Calculated properties

crystal & space group & system & method & result \\
\hline
Zr-Pd-Ag compound ZrPdAg & I4mm & (100) surface, 8.7 Å slab & PBEsol & surface energy σ 2.12 J m-2 \\
VTiTaC3 & P3m1 & - & HSE06 & electronic DOS in a window of about ±0.4 eV centered on the Fermi energy 0.259 states/eV per atom \\
Mg2Y3In & P-3m1 & - & SOGGA & average volume per atom 25.9 Å3/atom \\
delafossite copper indium oxide & - & Li replacing In, 1/7 substitution & r2SCAN & lattice parameter a 3.265 Å; lattice parameter c 17.43 Å; mean dopant–neighbour distance over the 6 closest atoms 2.205 Å; change in average atomic volume -2.516 % \\
Fe-Pt compound Fe2Pt3 & Fdd2 & neutral Fe-on-Pt antisite defect (site 1 of 2), in the platinum-rich limit, using a cell of 30 atoms & r2SCAN & formation energy 0.95 eV \\
MgS2O7 (magnesium disulfate) & P-1 & Sb replacing Mg (site 1 of 2), doped with 16.7% antimony & r2SCAN & M_tot per cell 1 μ_B; largest local magnetic moment (spin contribution) 0.286 μ_B \\
palladium nickel sulfide PdNi2S4 & I41/amd & - & r2SCAN & electronic DOS in a window of about ±0.4 eV centered on the Fermi energy 0.540 states/eV per atom \\
HfNb2Se6 & C2/m & sheet, 1 layer & rVV10 & E_form -0.81 eV per atom \\